Relaxed structures from a DFT study of an O vacancy near the interface of orthorhombic Hf0.5Zr0.5O2(100) on amorphous SiO2

They can include metastable forms and reference structures, such as a clean host or a free molecule. Learned potentials proposed many of the starting structures, and made any amorphous part.

A reaction's end (FHHf25O173Si37Zr25), relaxed in r2SCAN:
262
Lattice="11.3069 0 0 0.0483 11.343 0 0 0 25.8547" pbc="T T T"
O 11.186 10.26 0.008
O 6.734 1.055 0.141
O 2.909 5.991 0.13
O 9.312 1.851 0.245
O 4.976 7.642 0.221
O 7.297 8.839 0.244
O 0.391 6.767 0.254
O 2.45 10.888 0.332
O 4.907 4.113 0.372
Zr 9.132 4.096 0.916
Zr 2.421 1.823 0.96
Hf 1.123 4.978 0.967
Hf 3.562 9.261 1.006
Zr 11.3 8.582 1.147
Hf 5.918 2.764 1.332
Zr 4.655 5.822 1.288
Hf 8.251 7.367 1.349
Zr 6.832 10.685 1.265
Hf 10.464 0.595 1.425
O 8.797 10.73 1.728
O 4.257 1.593 1.773
O 10.929 3.668 1.815
O 6.617 6.177 1.821
O 1.869 8.428 1.84
O 7.686 3.307 2.402
O 5.312 10.069 2.385
O 0.929 1.072 2.457
O 2.026 3.382 2.457
O 9.911 7.913 2.51
O 3.169 5.563 2.62
O 8.909 5.589 2.553
O 4.163 7.892 2.634
O 6.482 1.008 2.732
O 11.039 10.214 2.663
O 0.689 6.124 2.905
O 7.487 8.649 2.94
O 5.279 4.042 2.974
O 3.003 10.727 3.019
O 9.779 1.608 3.092
Zr 4.589 0.498 3.611
Zr 0.253 2.839 3.615
Zr 7.065 5.107 3.626
Zr 2.424 7.324 3.601
Zr 9.262 9.683 3.695
Hf 5.653 8.579 3.939
Hf 7.943 1.801 4.007
Hf 3.424 4.069 4.006
Hf 10.299 6.292 3.996
Hf 1.248 10.872 3.971
O 5.815 6.518 4.439
O 3.497 1.982 4.455
O 10.327 4.234 4.503
O 1.238 8.78 4.475
O 8.085 11.086 4.508
O 0.498 1.272 5.031
O 7.287 3.548 5.04
O 9.567 8.078 5.027
O 5.06 10.326 5.018
O 2.747 5.806 5.1
O 1.673 3.547 5.233
O 8.462 5.822 5.2
O 3.937 8.075 5.243
O 6.178 1.287 5.331
O 10.706 10.372 5.261
O 9.161 2.007 5.746
O 4.678 4.246 5.706
O 0.179 6.512 5.7
O 6.957 8.8 5.655
O 2.465 11.074 5.711
Zr 2.297 1.794 6.287
Zr 9.095 4.075 6.291
Zr 4.564 6.339 6.271
Zr 0.066 8.622 6.26
Zr 6.841 10.879 6.282
Hf 10.358 0.624 6.606
Hf 8.114 7.417 6.577
Hf 3.642 9.67 6.605
Hf 5.846 2.87 6.659
Hf 1.354 5.128 6.652
O 6.419 6.226 7.093
O 1.918 8.545 7.113
O 4.124 1.734 7.184
O 10.937 3.97 7.158
O 8.67 10.831 7.16
O 0.814 1.127 7.611
O 9.877 7.953 7.626
O 7.607 3.43 7.713
O 3.133 5.655 7.686
O 5.39 10.232 7.655
O 8.769 5.685 7.833
O 11.027 10.214 7.825
O 1.976 3.392 7.948
O 4.267 7.977 7.858
O 6.507 1.158 7.987
O 0.737 6.265 8.336
O 7.497 8.559 8.315
O 9.746 1.753 8.417
O 5.218 3.949 8.422
O 3.045 10.809 8.374
Zr 6.922 5.224 8.912
Zr 2.491 7.431 8.88
Zr 9.198 9.744 8.883
Zr 4.721 0.643 8.973
Zr 0.156 2.887 8.957
Hf 10.194 6.428 9.174
Hf 1.199 10.835 9.153
Hf 5.686 8.707 9.287
Hf 7.911 1.931 9.354
Hf 3.406 4.04 9.359
O 1.193 8.773 9.643
O 5.672 6.611 9.681
O 10.292 4.364 9.82
O 3.493 1.968 9.996
O 8.255 11.28 9.959
O 0.584 1.217 10.14
O 9.59 8.16 10.226
O 2.703 5.826 10.264
O 5.134 10.465 10.261
O 7.276 3.71 10.417
O 8.388 5.989 10.39
O 10.688 10.387 10.363
O 3.874 8.209 10.549
O 6.165 1.465 10.655
O 1.573 3.548 10.651
O 7.007 8.961 10.935
O 11.287 6.551 11.021
O 9.148 2.217 11.139
O 4.639 4.301 11.063
O 2.231 10.848 11.13
Zr 0.12 8.675 11.446
Zr 2.136 1.574 11.542
Zr 9.021 4.292 11.492
Zr 4.43 6.409 11.465
Hf 9.994 0.433 11.671
Zr 6.725 10.971 11.695
Hf 8.222 7.574 11.83
Hf 1.198 5.269 11.878
Hf 5.884 3.057 12.137
O 6.369 6.392 12.159
O 1.815 8.234 12.289
Hf 3.334 9.52 12.303
O 10.819 4.002 12.555
O 8.457 11.134 12.592
O 0.226 1.502 12.671
O 2.973 5.823 12.857
O 9.866 8.217 12.886
O 10.979 10.349 12.94
O 3.445 1.005 12.971
O 8.769 5.833 12.98
O 5.143 10.398 13.096
O 6.057 1.282 13.176
O 7.441 3.828 13.246
O 4.602 7.751 13.203
O 1.832 3.303 13.307
Si 0.216 2.889 13.484
O 7.276 8.317 13.524
O 4.49 3.441 13.586
Si 6.1 7.257 13.577
Si 4.758 0.507 13.799
O 0.76 5.884 13.792
Si 10.317 9.317 14.015
Si 7.827 5.177 14.15
O 2.675 9.883 14.164
Si 2.238 6.149 14.348
Si 3.12 3.527 14.4
O 6.506 6.048 14.628
O 0.274 8.745 14.831
O 10.938 2.72 14.945
O 9.193 9.676 15.123
O 2.846 4.903 15.201
O 2.498 7.473 15.216
Si 1.845 8.964 15.186
O 4.686 0.644 15.428
O 2.789 2.336 15.454
O 8.752 5.002 15.462
O 0.337 0.426 16.061
Si 4.009 1.807 16.369
Si 11.13 1.927 16.353
O 4.962 3.133 16.498
O 9.44 7.417 16.453
Si 9.192 9.016 16.621
Si 9.483 5.817 16.674
O 1.759 9.628 16.684
O 10.991 5.263 16.904
O 9.7 1.784 17.075
O 7.392 2.834 17.228
Si 0.532 10.569 17.168
O 0.743 2.86 17.293
O 7.773 9.238 17.412
O 10.439 9.743 17.393
Si 5.992 3.497 17.682
O 3.575 1.413 17.888
Si 8.453 1.966 18.045
Si 0.203 4.202 18.043
O 6.168 5.061 18.035
O 8.732 5.451 18.053
O 0.814 0.031 18.537
O 7.913 0.548 18.587
Si 7.393 5.732 18.889
Si 7.117 8.884 18.878
O 5.505 2.721 19.01
H 10.44 3.881 18.958
O 1.396 4.772 18.958
O 7.248 7.306 19.06
Si 4.171 1.874 19.35
O 5.546 9.173 19.259
F 8.793 2.736 19.387
O 1.682 7.199 19.734
O 7.987 9.699 19.985
Si 0.31 11.062 20.023
Si 8.466 11.239 19.997
O 10.005 0.014 20.102
O 4.612 0.563 20.158
O 0.591 9.505 20.241
Si 1.567 5.681 20.264
O 3.265 2.741 20.406
O 7.514 5.096 20.355
O 3.198 9.094 20.65
Si 1.705 8.47 20.725
Si 4.818 8.973 20.717
O 2.932 5.27 21.002
O 0.988 0.609 21.141
O 7.828 0.728 21.231
O 5.233 4.184 21.253
O 0.415 5.639 21.434
O 5.248 7.554 21.375
Si 3.678 3.931 21.472
Si 6.721 4.593 21.659
Si 4.71 0.276 21.756
O 5.305 10.103 21.785
O 7.474 3.268 22.191
O 1.177 8.015 22.192
O 3.267 0.417 22.415
Si 7.268 1.681 22.382
O 5.695 1.312 22.517
Si 1.701 0.719 22.575
O 6.584 5.775 22.764
Si 0.562 6.606 22.752
Si 5.542 7.014 22.878
O 3.43 3.692 23.06
O 1.43 2.188 23.192
O 4.177 6.635 23.642
O 10.488 6.659 23.597
O 1.198 10.961 23.644
O 8.079 1.348 23.751
O 1.698 6.136 23.791
O 6.25 8.189 23.757
Si 2.564 2.874 24.163
Si 2.881 6.899 24.617
O 3.345 1.733 24.983
O 2.708 8.436 25.102
Si 7.932 1.877 25.249
Si 10.243 6.402 25.208
Si 5.917 8.664 25.245
Si 1.134 11.099 25.239
O 1.916 3.581 25.526
O 10.726 4.768 25.517
O 7.454 3.385 25.601
O 5.233 10.089 25.607
O 0.6 1.22 25.784
O 8.677 5.868 25.767
O 9.719 7.948 25.783

A reaction's end (FHHf25O173Si37Zr25), relaxed in r2SCAN:
262
Lattice="11.3069 0 0 0.0483 11.343 0 0 0 25.8547" pbc="T T T"
O 9.685 8.029 0.024
O 11.206 10.294 0.027
O 6.734 1.103 0.136
O 2.874 6.03 0.14
O 4.939 7.664 0.209
O 9.306 1.913 0.254
O 0.347 6.814 0.311
O 7.263 8.854 0.254
O 4.862 4.129 0.4
O 2.467 10.954 0.37
Zr 2.432 1.879 0.929
Zr 9.115 4.149 0.932
Hf 1.094 4.999 0.928
Hf 3.57 9.329 1.054
Zr 11.308 8.637 1.194
Zr 6.843 10.727 1.241
Zr 4.649 5.86 1.284
Hf 10.469 0.644 1.417
Hf 5.921 2.803 1.353
Hf 8.236 7.427 1.413
O 8.805 10.765 1.72
O 4.261 1.611 1.754
O 10.923 3.707 1.807
O 6.598 6.219 1.851
O 1.878 8.472 1.873
O 0.951 1.119 2.442
O 7.702 3.348 2.424
O 2.039 3.446 2.417
O 5.335 10.112 2.379
O 8.906 5.638 2.579
O 9.929 7.954 2.566
O 6.497 1.051 2.728
O 3.223 5.616 2.66
O 4.176 7.946 2.65
O 11.046 10.271 2.678
O 0.714 6.148 2.925
O 5.301 4.05 2.999
O 7.5 8.697 2.97
O 3.026 10.743 3.019
O 9.797 1.645 3.094
Zr 4.61 0.536 3.606
Zr 0.277 2.882 3.603
Zr 7.072 5.143 3.648
Zr 2.438 7.359 3.616
Zr 9.285 9.726 3.721
Hf 7.961 1.844 4.011
Hf 3.443 4.108 4.015
Hf 10.323 6.328 4.012
Hf 5.663 8.62 3.954
Hf 1.271 10.916 3.972
O 3.504 2.015 4.438
O 10.345 4.264 4.504
O 5.835 6.56 4.462
O 1.253 8.823 4.488
O 8.104 11.131 4.513
O 0.522 1.314 5.021
O 5.082 10.368 5.017
O 7.311 3.586 5.058
O 2.769 5.844 5.123
O 9.586 8.123 5.058
O 1.694 3.586 5.224
O 8.488 5.858 5.218
O 6.196 1.327 5.325
O 3.956 8.114 5.256
O 10.731 10.415 5.268
O 4.699 4.279 5.71
O 0.202 6.549 5.713
O 6.976 8.838 5.67
O 2.49 11.11 5.708
O 9.182 2.043 5.752
Zr 2.324 1.832 6.282
Zr 9.127 4.112 6.298
Zr 4.593 6.377 6.282
Zr 0.092 8.662 6.271
Zr 6.872 10.921 6.284
Hf 10.384 0.664 6.61
Hf 8.141 7.457 6.59
Hf 3.669 9.711 6.607
Hf 5.879 2.909 6.66
Hf 1.385 5.164 6.659
O 6.45 6.256 7.104
O 1.947 8.586 7.124
O 4.158 1.764 7.174
O 10.97 4.003 7.161
O 8.701 10.859 7.164
O 0.846 1.159 7.596
O 9.912 7.984 7.644
O 7.646 3.463 7.723
O 3.168 5.686 7.699
O 5.422 10.266 7.651
O 8.799 5.721 7.849
O 11.057 10.249 7.83
O 2.015 3.423 7.937
O 4.3 8.012 7.861
O 6.555 1.19 7.974
O 0.772 6.295 8.344
O 7.532 8.594 8.324
O 9.787 1.78 8.426
O 5.259 3.979 8.423
O 3.083 10.846 8.374
Zr 6.963 5.252 8.919
Zr 2.527 7.47 8.884
Zr 9.237 9.772 8.89
Zr 4.772 0.675 8.961
Zr 0.199 2.919 8.958
Hf 1.239 10.859 9.148
Hf 10.23 6.457 9.186
Hf 5.721 8.74 9.29
Hf 7.954 1.964 9.356
Hf 3.442 4.078 9.352
O 5.713 6.643 9.682
O 1.224 8.802 9.65
O 10.324 4.389 9.825
O 3.551 2.002 9.987
O 8.298 11.31 9.966
O 0.659 1.247 10.114
O 9.625 8.192 10.238
O 5.186 10.499 10.249
O 2.746 5.865 10.265
O 7.324 3.74 10.423
O 8.433 6.013 10.419
O 10.732 10.422 10.374
O 6.207 1.495 10.627
O 1.623 3.585 10.632
O 3.91 8.247 10.551
O 7.044 8.98 10.943
O 11.333 6.584 11.023
O 4.677 4.334 11.056
O 2.28 10.865 11.135
O 9.186 2.241 11.157
Zr 2.213 1.583 11.52
Zr 9.068 4.318 11.517
Zr 4.475 6.447 11.456
Zr 0.158 8.707 11.455
Hf 10.026 0.451 11.687
Zr 6.77 10.996 11.68
Hf 8.26 7.596 11.847
Hf 1.261 5.311 11.861
Hf 5.93 3.083 12.112
O 6.407 6.424 12.162
O 1.851 8.26 12.303
Hf 3.371 9.543 12.343
O 10.903 4.027 12.522
O 0.304 1.517 12.623
O 8.495 11.138 12.597
O 3.034 5.854 12.851
O 9.919 8.215 12.889
O 3.503 1.014 12.979
O 8.799 5.845 13.033
O 10.999 10.366 12.97
O 6.12 1.3 13.135
O 5.199 10.416 13.097
O 7.467 3.848 13.242
O 4.634 7.797 13.192
O 1.952 3.307 13.266
Si 0.337 2.913 13.413
O 7.313 8.336 13.537
O 4.579 3.456 13.595
Si 6.125 7.291 13.577
Si 4.834 0.534 13.789
O 0.824 5.883 13.79
Si 10.355 9.305 14.034
Si 7.812 5.19 14.172
O 2.716 9.894 14.208
Si 2.3 6.158 14.343
Si 3.207 3.542 14.4
O 6.489 6.072 14.624
O 0.318 8.741 14.843
O 11.165 2.739 14.891
O 9.203 9.589 15.134
O 2.923 4.92 15.188
O 2.551 7.475 15.224
Si 1.885 8.96 15.217
O 4.811 0.686 15.414
O 2.928 2.389 15.509
O 8.64 4.982 15.543
O 0.366 0.27 15.958
Si 11.101 1.759 16.17
Si 4.173 1.844 16.384
O 9.516 1.614 16.471
O 9.492 7.327 16.486
O 5.16 3.137 16.577
Si 9.195 8.923 16.626
O 1.775 9.567 16.742
Si 9.398 5.743 16.774
O 10.787 4.952 17.05
Si 0.51 10.496 17.158
O 0.523 2.582 17.367
O 7.765 9.124 17.412
O 10.429 9.659 17.395
O 7.586 3.07 17.46
Si 8.924 2.274 17.843
Si 6.11 3.571 17.817
O 3.746 1.377 17.884
Si 10.838 3.67 18.088
O 6.147 5.159 18.186
O 8.696 5.514 18.216
O 0.649 0.038 18.51
O 8.519 0.994 18.744
Si 7.07 8.895 18.887
O 5.609 2.735 19.107
Si 7.372 5.799 19.081
O 5.446 8.922 19.142
O 7.418 7.384 19.338
Si 4.311 1.807 19.362
O 0.163 4.127 19.503
O 0.956 6.698 19.638
O 7.666 10.058 19.841
O 0.828 9.319 19.884
Si 8.55 0.024 20.022
Si 0.34 10.837 19.993
O 4.776 0.485 20.143
O 3.113 8.148 20.235
O 10.084 10.855 20.317
O 3.322 2.602 20.381
Si 0.869 5.258 20.38
Si 1.52 8.004 20.432
O 7.429 5.015 20.493
Si 4.646 8.558 20.527
O 2.368 4.925 20.828
O 1.018 0.364 21.128
O 4.916 4.562 21.1
O 8.079 0.925 21.253
O 5.357 7.355 21.343
Si 3.48 3.906 21.365
O 4.703 9.756 21.609
Si 4.654 0.011 21.692
Si 6.426 4.555 21.685
O 0.033 5.435 21.78
O 0.997 7.869 21.968
O 6.753 3.062 22.167
O 3.293 0.499 22.361
Si 7.177 1.536 22.409
H 10.071 4.446 22.351
Si 1.71 0.653 22.547
O 5.866 0.605 22.572
F 9.361 3.938 22.705
Si 0.414 6.633 22.841
O 6.427 5.63 22.908
Si 5.495 6.962 22.91
O 3.346 3.699 22.977
O 1.381 2.138 23.112
O 4.066 6.727 23.615
O 10.382 6.848 23.701
O 1.269 10.925 23.672
O 8.071 1.464 23.757
O 1.605 6.256 23.839
O 6.217 8.165 23.753
Si 2.49 2.873 24.093
Si 2.824 6.981 24.655
O 3.304 1.767 24.93
O 2.654 8.507 25.155
Si 5.894 8.677 25.238
Si 7.925 1.952 25.258
Si 10.185 6.488 25.286
Si 1.16 11.122 25.257
O 1.857 3.618 25.445
O 10.687 4.84 25.513
O 7.431 3.447 25.644
O 5.219 10.109 25.595
O 0.604 1.25 25.766
O 8.64 5.937 25.82

A reaction's end (FHHf25O173Si37Zr25), relaxed in r2SCAN:
262
Lattice="11.3069 0 0 0.0483 11.343 0 0 0 25.8547" pbc="T T T"
O 9.676 8.014 0.024
O 11.188 10.282 0.04
O 2.864 6.022 0.138
O 6.721 1.094 0.164
O 4.936 7.662 0.223
O 9.297 1.911 0.288
O 0.336 6.8 0.312
O 7.257 8.854 0.263
O 4.847 4.117 0.405
O 2.446 10.943 0.381
Zr 2.416 1.863 0.942
Zr 9.105 4.146 0.95
Hf 1.085 4.993 0.932
Hf 3.558 9.32 1.062
Zr 11.294 8.621 1.2
Zr 4.636 5.853 1.285
Zr 6.831 10.715 1.265
Hf 10.458 0.631 1.433
Hf 5.905 2.797 1.366
Hf 8.225 7.417 1.411
O 8.794 10.761 1.736
O 4.245 1.602 1.76
O 10.915 3.709 1.818
O 6.588 6.205 1.852
O 1.866 8.461 1.877
O 0.94 1.111 2.449
O 7.689 3.34 2.435
O 2.029 3.435 2.421
O 5.32 10.104 2.396
O 8.894 5.63 2.586
O 9.912 7.945 2.569
O 6.479 1.045 2.745
O 3.207 5.607 2.66
O 4.164 7.937 2.657
O 11.036 10.258 2.688
O 0.701 6.145 2.928
O 5.287 4.043 3.006
O 7.485 8.692 2.971
O 3.012 10.737 3.026
O 9.79 1.64 3.107
Zr 4.596 0.528 3.618
Zr 0.265 2.877 3.612
Zr 2.426 7.351 3.622
Zr 7.06 5.137 3.655
Zr 9.272 9.718 3.729
Hf 7.95 1.838 4.021
Hf 3.43 4.103 4.02
Hf 10.312 6.322 4.018
Hf 5.651 8.613 3.962
Hf 1.259 10.907 3.982
O 3.492 2.011 4.444
O 10.334 4.259 4.51
O 5.823 6.553 4.466
O 1.244 8.817 4.494
O 8.093 11.125 4.52
O 0.512 1.308 5.028
O 5.07 10.362 5.028
O 7.298 3.581 5.066
O 2.759 5.838 5.127
O 9.576 8.116 5.062
O 1.681 3.581 5.229
O 8.476 5.852 5.223
O 6.185 1.321 5.335
O 3.946 8.108 5.262
O 10.72 10.408 5.275
O 4.687 4.274 5.715
O 0.192 6.543 5.717
O 6.966 8.833 5.673
O 2.481 11.106 5.714
O 9.171 2.038 5.76
Zr 2.314 1.828 6.289
Zr 9.115 4.107 6.306
Zr 4.582 6.372 6.288
Zr 0.082 8.656 6.278
Zr 6.861 10.916 6.292
Hf 10.374 0.659 6.616
Hf 8.13 7.452 6.596
Hf 3.659 9.706 6.615
Hf 5.868 2.905 6.667
Hf 1.374 5.16 6.665
O 6.439 6.251 7.107
O 1.937 8.582 7.128
O 4.147 1.76 7.18
O 10.96 3.999 7.166
O 8.691 10.856 7.169
O 0.836 1.155 7.602
O 9.901 7.979 7.647
O 7.636 3.459 7.729
O 3.157 5.682 7.704
O 5.413 10.261 7.659
O 11.048 10.244 7.834
O 2.004 3.419 7.943
O 8.789 5.717 7.852
O 4.29 8.008 7.866
O 6.544 1.186 7.98
O 0.762 6.293 8.347
O 7.522 8.59 8.327
O 9.778 1.777 8.43
O 5.248 3.976 8.428
O 3.074 10.842 8.379
Zr 6.951 5.25 8.925
Zr 2.518 7.466 8.89
Zr 9.226 9.769 8.895
Zr 4.762 0.673 8.969
Zr 0.188 2.916 8.965
Hf 10.22 6.454 9.189
Hf 1.229 10.858 9.152
Hf 5.711 8.738 9.296
Hf 7.944 1.962 9.36
Hf 3.431 4.075 9.36
O 5.703 6.641 9.686
O 1.216 8.8 9.652
O 10.314 4.387 9.826
O 3.541 2 9.993
O 8.288 11.309 9.968
O 0.649 1.245 10.119
O 9.617 8.189 10.239
O 2.736 5.863 10.27
O 5.177 10.498 10.256
O 7.314 3.739 10.427
O 8.423 6.012 10.42
O 10.722 10.42 10.372
O 6.198 1.493 10.632
O 1.615 3.582 10.64
O 3.901 8.245 10.555
O 7.037 8.981 10.944
O 11.323 6.583 11.025
O 4.668 4.334 11.059
O 2.271 10.864 11.141
O 9.178 2.242 11.158
Zr 2.203 1.58 11.529
Zr 9.057 4.317 11.519
Zr 4.463 6.446 11.462
Zr 0.151 8.706 11.455
Hf 10.02 0.452 11.684
Zr 6.763 10.995 11.685
Hf 8.251 7.596 11.849
Hf 1.251 5.311 11.868
Hf 5.921 3.083 12.116
O 6.396 6.427 12.164
O 1.842 8.258 12.306
Hf 3.361 9.543 12.352
O 10.894 4.029 12.521
O 0.296 1.518 12.622
O 8.49 11.14 12.597
O 3.022 5.856 12.857
O 9.909 8.22 12.886
O 3.496 1.014 12.986
O 8.79 5.847 13.03
O 10.999 10.367 12.96
O 6.112 1.301 13.139
O 5.192 10.416 13.102
O 7.458 3.85 13.241
O 4.624 7.797 13.198
O 1.938 3.305 13.282
Si 0.321 2.913 13.416
O 7.304 8.337 13.538
O 4.569 3.461 13.596
Si 6.116 7.293 13.58
Si 4.827 0.533 13.794
O 0.812 5.884 13.795
Si 10.347 9.315 14.026
Si 7.805 5.191 14.171
O 2.704 9.895 14.214
Si 3.199 3.547 14.407
Si 2.287 6.162 14.35
O 6.482 6.072 14.625
O 0.304 8.746 14.84
O 11.113 2.732 14.881
O 9.191 9.618 15.112
O 2.915 4.925 15.194
O 2.534 7.479 15.231
Si 1.867 8.965 15.225
O 4.809 0.684 15.419
O 2.936 2.396 15.519
O 8.64 4.985 15.535
O 0.35 0.281 15.953
Si 11.09 1.771 16.177
Si 4.183 1.848 16.39
O 9.477 7.349 16.447
O 9.52 1.623 16.532
O 5.186 3.129 16.581
Si 9.169 8.941 16.599
O 1.746 9.576 16.747
Si 9.4 5.766 16.752
O 10.799 4.993 17.024
Si 0.48 10.508 17.157
O 0.546 2.615 17.334
O 7.725 9.133 17.359
O 10.392 9.679 17.385
O 7.612 3.109 17.493
Si 6.122 3.578 17.828
O 3.749 1.383 17.888
Si 8.96 2.333 17.893
Si 10.896 3.722 18.075
O 6.141 5.168 18.194
O 8.696 5.552 18.192
O 0.612 0.059 18.505
O 8.543 1.091 18.836
Si 7.057 8.924 18.85
O 5.612 2.736 19.112
Si 7.374 5.831 19.059
O 5.442 8.971 19.156
O 7.397 7.415 19.303
Si 4.312 1.811 19.366
O 0.301 4.197 19.437
O 1.1 6.755 19.646
O 7.698 10.075 19.772
O 0.778 9.329 19.863
Si 8.55 0.041 20.045
Si 0.321 10.853 19.99
O 4.766 0.489 20.152
O 3.326 2.596 20.397
Si 0.964 5.309 20.373
O 3.121 8.373 20.363
O 10.08 10.886 20.361
O 7.454 5.08 20.484
Si 1.538 8.08 20.477
Si 4.693 8.65 20.581
O 2.466 4.96 20.828
O 1.036 0.355 21.121
O 4.991 4.467 21.167
O 7.993 0.819 21.312
Si 3.515 3.893 21.383
O 5.329 7.374 21.351
Si 4.69 0.076 21.722
Si 6.506 4.592 21.702
O 0.103 5.47 21.736
O 4.926 9.828 21.672
F 10.254 2.628 22.042
O 0.972 7.927 21.996
O 7.041 3.17 22.211
O 3.281 0.431 22.38
Si 7.216 1.594 22.446
Si 1.708 0.608 22.549
H 11.077 2.605 22.492
O 5.779 0.87 22.605
Si 0.407 6.639 22.82
O 6.463 5.679 22.911
Si 5.494 6.982 22.917
O 3.329 3.677 22.99
O 1.362 2.114 23.107
O 4.075 6.715 23.631
O 10.374 6.827 23.695
O 1.24 10.91 23.682
O 8.084 1.428 23.802
O 1.599 6.273 23.832
O 6.206 8.186 23.763
Si 2.48 2.859 24.105
Si 2.817 6.977 24.652
O 3.272 1.735 24.928
O 2.657 8.503 25.161
Si 7.917 1.935 25.293
Si 10.177 6.473 25.276
Si 5.884 8.681 25.252
Si 1.14 11.109 25.268
O 1.843 3.604 25.447
O 10.675 4.822 25.512
O 5.209 10.112 25.616
O 7.422 3.436 25.655
O 0.584 1.239 25.77
O 8.631 5.924 25.821
